Computed values

the (11-20) Cd3S2Se surface (space group No. 156) (6.4-Å-thick slab) was studied in DFT (LDA), where its electron affinity equals 4.4 eV.